At the r2SCAN+rVV10 level, rhombohedral sodium stannate trihydrate in R$\bar{3}$ shows an exfoliation energy per unit area of 30.5 meV/Å^2.
At the rev-vdW-DF2 level, triclinic SbSiSeS$_{2}$ in P$\bar{1}$ shows an exfoliation energy per unit area of 17.5 meV/Å^2.
At the r2SCAN+rVV10 level, rhombohedral Li$_{2}$MgF$_{4}$ in R$\bar{3}$m shows an exfoliation energy per unit area of 44.6 meV/Å^2.
According to r2SCAN+rVV10, trigonal ZrIBr in P$\bar{3}$m1 has an exfoliation energy per unit area of 17.3 meV/Å^2.
At the r2SCAN+rVV10 level, rhombohedral K$_{3}$Li$_{2}$Be$_{6}$F$_{17}$ in R3 (orbitals: Be F K Li) shows an exfoliation energy per unit area of 11.0 meV/Å^2, a Be s contribution to the monolayer valence band maximum of 0.0 %, a Be p-projected share of the highest occupied states of the isolated monolayer of 1 %, a F s contribution to the monolayer valence band maximum of 0.0 %, a F p-projected share of the highest occupied states of the isolated monolayer of 99 % and a K s contribution to the monolayer valence band maximum of 0.0 %.
At the r2SCAN+D4 level, trigonal Ge$_{2}$SbAsTe$_{5}$ in P3m1 shows an exfoliation energy per unit area of 16.4 meV/Å^2.
At the r2SCAN+rVV10 level, monoclinic NbSe$_{2}$Cl$_{2}$ in C2/m shows an exfoliation energy per unit area of 14.9 meV/Å^2.
According to r2SCAN+rVV10, TlPb2BiO4 in P4/nmm has an exfoliation energy per unit area of 21.9 meV/Å^2.